Computed values

## NbV$_2$Si$_6$ (space group C222)
RPA@r2SCAN results
heat of formation: -0.41 eV per atom

## ordered Ba$_{0.5}$Ca$_{0.5}$HfO$_3$ (space group Imm2)
MS0 results
heat of formation: -3.56 eV per atom

## CsKPbF$_6$ (space group P312)
DFT-r2SCAN results
remark: doubtful: two programs disagree under PBEsol
directionally averaged hole effective mass (harmonic mean): 4.524 m₀

## Lu$_2$Mn$_3$NiGa$_4$ (space group C222)
DFT-PBEsol results
remark: not the ground state
lowest zone-center optical phonon frequency (negative if imaginary): 57.24 cm⁻¹

## Sr3PbO4 (space group Amm2)
vdW-DF2 results
lowest zone-center optical phonon frequency (negative if imaginary): -66.59 cm⁻¹

## ordered In$_{0.25}$Ga$_{0.5}$Al$_{0.25}$Sb (space group Amm2), (100) plane strained biaxially by -2%
r2SCAN+D4 results
computed energy gap: 0.44 eV

## MgSO$_4$ (space group I$\bar{4}$), +1% [001] uniaxial strain
DFT-PBEsol results
lowest zone-center optical phonon frequency (negative if imaginary): 81.09 cm⁻¹

## Mg$_2$PdNi (space group P4/mmm)
HISS results
computed energy gap: 0.00 eV